ordered Sn$_{0.25}$Si$_{0.75}$C (P$\bar{4}$3m), (111) plane strained biaxially by -1% | DFT-PBEsol | calculated band gap 1.63 eV
Ta2NbMoC4 (R3m) | PET-OMat-S (machine-learned potential) (remark: without LO-TO splitting) | highest zone-center phonon 650 cm⁻¹